Computed values

SrMgF4 in #123 | PET-MAD-S 1.6 (machine-learned potential) | formation enthalpy -3.88 eV per atom
Sn4C3Ge in #160 | LDA | formation enthalpy 0.82 eV per atom